Computed values

An F atom (in F3S; bonded to S; F-S 1.56 Å; one of 2 alike) of reacted SF6 (split into F3S (on N), F (on N) and 2 × F (on Ga)) on clean GaN(10-10) slab (adsorbed at a surface density of 1.01 × 10¹⁴ per cm²) was studied in HSE06 ΔSCF on r2SCAN+rVV10 geometries (remark: its lab check passed, but had no case like this; other products may be lower; less sure, as electrons probably drifted into a level that the hole pulls down), where its binding energy Eb of the fluorine 1s level with respect to the vacuum level of the surface without adsorbates (calibrated to one measured line) equals 692.19 eV.
The reaction SnH2* → SnH* + H* (decomposition of an adsorbed fragment; the group's H moves to a surface Ge atom that is bonded to its site) bridging neighbouring atoms of two dimers in one row (Ge and Ge) on otherwise clean Ge(001)-(2×1) surface (A = 2.56 nm² per surface cell) was studied in rev-vdW-DF2//r2SCAN+rVV10 (remark: not checked against measurements; a state with two lone dangling bonds may have a lower, spin-polarized form; the surface rearranged as it relaxed), where its net energy change on reaction, ΔE equals -0.81 eV.
a freestanding (001)-oriented tetragonal HfO2 (P42/nmc) thin film with a thickness of 6 cation layers (each surface loses 1 O per 25 Å² cell and gains 2 Cl per O lost, hkl referred to a 3.6 × 3.6 × 5.2 Å cell) was studied in HSE06 on r2SCAN+rVV10 geometries (remark: not checked against measurements; it may have no barrier to the lower form; only metastable; the k-mesh can miss a band edge), where its two-surface average ionization energy (IE) equals 8.51 eV and its EA (average of both surfaces) equals 4.00 eV.
Within r2SCAN-D4//ωB97X-D3(BJ), the pre-reactive complex for gas-phase ligand exchange between Al(C2H5)3 and SiCl(CH3)3 to form Al(C2H5)2Cl and Si(CH2CH3)(CH3)3 (in the singlet electronic state) (remark: not checked against measurements) is found to have a relative enthalpy ΔH at 298 K (isolated reactants taken as zero) of -38.5 kJ/mol.
Within hybrid DFT (HSE06), the carbon–zinc complex (CN–ZnAl) in wurtzite AlN (P6_3mc) (charge -1, spin 1/2, about C3v symmetry, nucleus: N with 4 Al at 1.88 to 1.92 Å, 2.97 Å from the atom with the most spin, mean of 3 alike) is found to have a p contribution to the site's PAW-sphere spin magnetisation of 0.023 electrons.
Mg+Zr co-substituted Al0.75Sc0.25N in the zinc blende structure (cation site fractions: Mg 8.33%, Zr 8.33%) (0 GPa, Al28Sc12Zr4Mg4N48 quasirandom supercell, single configuration) was studied in r2SCAN+rVV10 (remark: not checked against measurements), where its E − Ewz equals 120.8 meV per formula unit.
Within optB88-vdW//rev-vdW-DF2, MoCl4 on O-precovered Mo(321) (10.8 O/nm²) (in-plane cell area 1.11 nm²) (remark: the same calculation in rev-vdW-DF2 missed its lab check on clean surfaces; the layer rearranges into a higher form than its reference, and a lower one may exist; it may split as it lands; an adsorbed state may be short-lived) is found to have an adsorption energy relative to that on the clean surface (positive = destabilized) of 2.27 eV.
Within BEEF-vdW on rescaled rev-vdW-DF2 geometries, O at a subsurface interstitial site of Al-terminated θ-CuAl2(001) (least strongly bound atom of the O adlayer (5.5 nm⁻², 4 per cell), lowest-energy site at a depth of 2.15 to 5 Å, other adatoms remaining on the surface) (remark: the same calculation in rev-vdW-DF2 missed its lab check on pure metals) is found to have a relative energy (on-surface oxygen taken as zero) of 1.15 eV.
A C atom (bonded to O and 2 C, and to Pd of the surface; C-O 1.35 Å, C-C 1.43 to 1.52 Å, C-surface Pd 2.16 Å) of intact adsorbed hexafluoroacetylacetone (enol) on clean Pd(111) (adsorbed at a surface density of 0.95 × 10¹⁴ per cm²) was studied in RPBE ΔSCF on r2SCAN+rVV10 geometries (remark: not checked against measurements), where its core-level C 1s binding-energy shift (relative to C bonded to O and 2 C in gaseous Hhfac, 1.31, 1.36 and 1.52 Å from its heavy neighbours, after adding the adsorbate-free surface's work function) equals -3.05 eV.
Within optB88-vdW//rev-vdW-DF2, the reaction HfCp2Cl* → HfCp2* + Cl* on Hf/N-terminated HfN(100) (remark: this method puts whole depositions too far uphill) is found to have a surface reaction energy ΔE, each adsorbate in its own cell of 0.10 eV.
oxygen-vacancy–hydrogen complex near the interface of an amorphous La2O3 film on amorphous SiO2 (in the amorphous La2O3, 0.5 Å away from interface 1) was studied in HISS (remark: one site in one model; a metastable level in HSE06; the glass itself may hold the carrier; includes a wider rearrangement of the stack; the same calculation in HSE06 missed its lab check), where its thermodynamic transition level ε(+1/0) relative to the valence band maximum of amorphous La2O3 equals 4.85 eV.
Within rev-vdW-DF2 with spin-orbit coupling, HfSSe/HfSe2 heterobilayer (top/bottom) in AbC/AcB stacking, upper layer Se-Hf-S bottom to top (stacking listed bottom to top, anions in uppercase, layers strained to a common in-plane lattice constant) (remark: not checked against measurements; rough, as the gap is nearly or fully closed) is found to have a calculated band gap of 0.13 eV.
the reaction Al(C2H5)3Cl* → Al(C2H5)3* + Cl* on Al/Cu-terminated η2-CuAl(001) (axes b < c < a) was studied in optB88-vdW//rev-vdW-DF2 (remark: the same calculation in rev-vdW-DF2 missed its lab check; only an estimate, as no saddle converged), where its ETS − EIS, with the adsorbed reactant as initial state equals 0.78 eV.
The scandium–silicon complex (ScHf–SiHf) in ZrHfO4 (Pc) (polar orthorhombic phase, Hf and Zr in alternate (001) planes, charge -1, C1 symmetry, local vibrational mode: the 3rd highest of 3) was studied in DFT (r2SCAN) (remark: its lab check passed, but had no case like this; the structure may be metastable in r2SCAN; may lie within the host's longitudinal optical band), where its Δω_harm (²⁸Si→³⁰Si at defect Si) equals -9.6 cm⁻¹.
Within harmonic transition-state theory on optB88-vdW//rev-vdW-DF2, the reaction Al(C2H5)3Cl* + RuCl(CO)3* → Al(C2H5)2Cl* + Ru(C2H5)Cl(CO)3* on Al/Ru-terminated RuAl(110) (remark: the same calculation in rev-vdW-DF2 missed its lab check on barriers; a ligand is bound by another atom than usual; a lower path, on which other bonds change too, may exist; the barrier may be far too high, as the path may not begin at the reactant's lowest pose; only an estimate, as no saddle converged) is found to have a common logarithm of the rate constant of the back reaction in s⁻¹ per site, at 300 °C and unit coverages of -13.1.
An O atom (bonded to 2 Ga and 1 Zn; 3.08 Å from the defect) at an O vacancy (charge +2; the missing O was bonded to 3 Ga and 1 Zn; nearest metals Ga at 1.9 Å, Ga at 2.3 Å, Zn at 2.5 Å, Ga at 2.8 Å and Ga at 3.0 Å) in amorphous Ga-Zn oxide (Ga:Zn = 5:1) was studied in DFT (r2SCAN) (remark: not checked against measurements; a learned potential made the glass; includes a lasting rearrangement of the glass; without the cell's charged background, about 0.2 eV higher per unit of positive charge; with the core hole its sign may differ), where its initial-state ΔBE(O 1s) vs. the O mean in the defect-free film equals -0.56 eV and its initial-state oxygen 1s core-electron binding energy minus that of the same atom without the defect equals -0.37 eV.
Within optB86b-vdW on r2SCAN geometries, Na impurity in Al3Ni2 (P-3m1) (chemical potentials bounded by the elemental phases or spontaneous vacancy formation, competing compounds not considered) (remark: the same calculation in r2SCAN missed its lab check; this route is in doubt) is found to have an equilibrium activation energy Q for diffusion via Ni vacancies in the Ni-rich limit, measured from its lowest-energy site of 5.41 eV, an activation energy for Al-vacancy-mediated diffusion at equilibrium under Ni-rich conditions, referenced to the most stable site of 2.52 eV, an activation energy for Ni-vacancy-mediated diffusion at equilibrium under Al-rich conditions, referenced to the most stable site of 1.74 eV and an equilibrium activation energy Q for diffusion via Al vacancies in the Al-rich limit, measured from its lowest-energy site of 4.00 eV.
Within HISS, a carbon-on-oxygen substitution (CO) in rock-salt MgO (net magnetization 3 μB (q = +1), 2 μB (q = 0)) (remark: such values missed their lab check) is found to have a reorganization energy in charge state +1, from the optimized geometry of charge state 0 of 1.28 eV, a Huang–Rhys factor in charge state +1, starting from the geometry of charge state 0 of 19, an energy of the effective phonon mode at charge +1, 1D configuration coordinate for the +1/0 transition of 59 meV, a reorganization energy in charge state 0, from the optimized geometry of charge state +1 of 1.33 eV, a Huang–Rhys factor in charge state 0, starting from the geometry of charge state +1 of 20 and an energy of the effective phonon mode at charge 0, 1D configuration coordinate for the +1/0 transition of 61 meV.
Within rev-vdW-DF2 on r2SCAN+rVV10 geometries, the reaction Si-CH3 + HBr → Si-Br + CH4 of one molecule with one Si-CH3 bond in organosilica glass (SiCOH) with equimolar CH3 and Si (model composition Si22C22O33H66) (single site chosen for a low-energy transition state: bond length 1.84 Å, Si under attack with 3 O and 1 C neighbors, departing C with 3 H and 1 Si neighbors and angles to the bond of 111°, 111° and 112°) (remark: barely checked against measurements; the glass is a bond-switching model; probably about 0.2 eV too low, to judge by coupled cluster on molecules) is found to have a ΔE‡ (relative to the separated gas molecule and glass) of 0.98 eV and a barrier height from the molecule's lowest-energy configuration adjacent to the bond of 1.48 eV.
Nitrogen at an interstitial site (N_i) in Zn3MgSe4 (P-43m) (atomically ordered alloy) was studied in r2SCAN with HSE06 band edges (remark: a lower state may be missing), where its highest thermodynamically stable charge state equals 1 e and its lowest stable defect charge state equals -1 e.
Within BEEF-vdW on rev-vdW-DF2 geometries, an ordered monolayer of the sulfonic acid C12H26O3S (R-SO3H → RSO3* + ½ H2, R = dodecyl) on clean Ta(110) (5.21 × 10¹⁴ molecules/cm², 2 per cell) (remark: this kind of calculation missed its lab check; such changes were mostly too negative; its size may be too small, as electrons may leak into the layer) is found to have a coating-induced work function change of -3.03 eV.
The etch step (*Si)2(*SiCl)SiCl + FNO(g) → (*Si)(*SiCl)SiClF + *Si(NO) (FNO breaking the Si-Si back bond) on Si(100)-(2×1), with one Cl on each dimer atom (1.18 nm² cell) was studied in HSE06-D3(BJ)//r2SCAN+rVV10 (remark: not checked against measurements; other bonds change too), where its relative energy of the product (separated reactants = 0) equals -5.47 eV.
The V_Al–Br complex in AlIr (Pm-3m) (Br with 8 Ir and 6 Al neighbors) was studied in DFT (r2SCAN) (remark: the real crystal is probably full of vacancies, unlike this ideal one; rough, from a coarse k-mesh), where its V_rel equals 10.6 Å^3.
Within HISS, the magnesium–magnesium complex (MgSi–MgSi) in 4H-SiC (h and k Si sites, moment 2 μB for q = 0 and 3 μB for q = -1, metastable structure for q = -1) (remark: the spin is unsure; may be a broken-symmetry spin state; this method missed its lab check) is found to have a (-1/0) acceptor level above the valence band of 1.01 eV and a (-1/0) acceptor level below the conduction band of 2.67 eV.